DFT results

Within r2SCAN+rVV10, dicarbonyl(cyclopentadienyl)(ethyl)ruthenium adsorbed on bare C54-TiSi2(001) (1.57 nm² cell) (remark: includes a rearrangement of the surface; the adsorbed molecule has a nearly broken bond; the slab has a lower form) is found to have a shortest C–Si distance between the molecule and the surface (C in the molecule, Si in the surface) of 1.86 angstrom, a shortest O–Si distance between the molecule and the surface (O in the molecule, Si in the surface) of 1.79 angstrom, a shortest C–Ti distance between the molecule and the surface (C in the molecule, Ti in the surface) of 2.16 angstrom, a maximum adsorption-induced C–O bond stretching in the molecule of 28 % and a net molecular charge in the adsorbed state (Bader partitioning) of -4.56 e.